Computed values

With r2SCAN, we obtain for CeNF (space group P4/nmm) (300 K) a frequency below which phonons contribute 50% of κL in 100 nm grains of 140 1/cm and a frequency below which phonons contribute 90% of κL in 100 nm grains of 409 1/cm.
Calculations on ordered Sr0.5Ca0.5F2 (space group I4_1/amd) (300 K) with r2SCAN yield a frequency below which phonons contribute 50% of κL in 100 nm grains of 87 1/cm and a frequency below which phonons contribute 90% of κL in 100 nm grains of 247 1/cm.
With r2SCAN, we obtain for BaRhF5 (space group P2_12_12_1) (300 K) a frequency below which phonons contribute 50% of κL in 100 nm grains of 46 1/cm and a frequency below which phonons contribute 90% of κL in 100 nm grains of 123 1/cm.
With r²SCAN+rVV10, we obtain for BaAsSe3 (space group P2_1/c) (300 K) a frequency below which phonons contribute 50% of κL in 100 nm grains of 26 1/cm and a frequency below which phonons contribute 90% of κL in 100 nm grains of 79 1/cm.
Calculations on Na2FeF5 (space group C2/c) (at 300 K) with r²SCAN+U yield a frequency below which phonons contribute 50% of κL in 100 nm grains of 52 1/cm and a frequency below which phonons contribute 90% of κL in 100 nm grains of 276 1/cm.
Calculations on CaFe2O4 (space group Cmcm) (at 300 K) with r²SCAN+U yield a frequency below which phonons contribute 50% of κL in 100 nm grains of 118 1/cm and a frequency below which phonons contribute 90% of κL in 100 nm grains of 299 1/cm.
Calculations on CuCo4GaSe8 (space group F-43m) (300 K) with r2SCAN yield a frequency below which phonons contribute 50% of κL in 100 nm grains of 66 1/cm and a frequency below which phonons contribute 90% of κL in 100 nm grains of 141 1/cm.
With r²SCAN+U+rVV10, we obtain for vanadyl hydroxide (VO(OH)2) (space group C2/c) (600 K) a frequency below which phonons contribute 50% of κL in 100 nm grains of 131 1/cm and a frequency below which phonons contribute 90% of κL in 100 nm grains of 496 1/cm.